DFT results

## Ti2InN in P63/mmc, (0001) surface
PET-MAD results
machine-learned force field (MLFF) energy of side-by-side H2 dissociation products at MLFF-optimized geometries: -3.00 eV

## (010)-oriented LaNi2AsN surface in #63
PET-MAD, on structures that it relaxed and DFT didn't results
remark: on the La side of (010), nearest to La and N
machine-learned force field (MLFF) energy of side-by-side H2 dissociation products at MLFF-optimized geometries: -0.29 eV